BaBi2O6Sr (No. 4)
functional: DFT (r2SCAN)
VB1–VB2 splitting: 0.00 eV

BiO11Sr2V3 (No. 2)
functional: DFT (r2SCAN)
VB1–VB2 splitting: 0.10 eV